DFT results

compound  space group  theory  remark  result  lab value
V2K9P4F5  Fmm2, #42  r2SCAN meta-GGA  the magnetic order is undecided  magnetization M 0.1 μ_B/atom  -
tetragonal ZrO2  -  diffusion Monte Carlo on cohesion (with LDA's fixed nodes)  -  E_coh (DMC) 7.62 eV/atom  ZrO2 (monoclinic, P21/c): cohesive energy = 7.63 eV per atom (atomization enthalpy at 298 K, thermochemical cycle)
InAgSiS4  I-4, #82  r2SCAN+rVV10  -  V/N 24 Å³ per atom  -
Ba3Se2Cl2  R-3m, #166  DD-RSH-CAM with spin-orbit coupling  -  computed difference between the lowest direct and fundamental band gaps (E_dir − E_g) in DD-RSH-CAM 0.21 eV  -
Si3PH6  I2_13, #199  r2SCAN meta-GGA  -  r2SCAN electronic dielectric constant 1.70  -
NaLiV2Cl6  P312  r2SCAN+U  -  magnetization M 0.0 μ_B/atom  -
BiAc2As  Fd-3m, #227  HSE06 hybrid DFT  -  computed bandgap energy 0.0 eV  -
2H-NiAgO2  P6_3/mmc, #194  r2SCAN meta-GGA  -  E_form -0.8 eV/atom  -
KPF6  I4/m  r2SCAN0  -  computed direct gap E_g^dir 11.10 eV; density ρ 2.18 g/cm³; energy relative to competing phases 23 meV per atom  KPF6 (phase not stated): density = 2.591 g/cm³
AlFeSc2  Fm-3m, #225  r2SCAN meta-GGA  -  V/N 19 Å³ per atom  -
FeMnS2  I-42d, #122  r2SCAN meta-GGA  -  magnetization M 0.2 μ_B/atom  -
Tl5InTe4  P-1  r2SCAN+rVV10  -  compression modulus 20 GPa  -